First-principles data

m-HfO2, defect pair of Nb incorporated on the Hf sublattice and an O-site vacancy (NbHf–VO), charge 0, spin 1/2, on the O site with 4 Hf at a mean 2.20 Å, about C1 symmetry, nucleus: Nb with 6 O at 2.04 to 2.24 Å, part of the defect and with the most spin by DD-PBE0 on HSE06 geometries (remark: transition-metal guests' couplings missed their lab check; much of the isotropic part may be the PAW potential's error; the PAW potential put a test molecule's isotropic part far off; the orbital term is left out, and may be large) → isotropic ⁹³Nb hyperfine coupling a -169 MHz
monoclinic ZrO2 (space group P21/c), Nb on Zr's site next to Sc on Zr's site, charge -1, spin 1/2, about C1 symmetry, nucleus: Nb with 7 O at 1.96 to 2.31 Å, part of the defect and with the most spin by HSE06 (remark: transition-metal guests' couplings missed their lab check; much of the isotropic part may be the PAW potential's error; the PAW potential put a test molecule's isotropic part far off; the orbital term is left out, and may be large) → isotropic ⁹³Nb hyperfine coupling a -246 MHz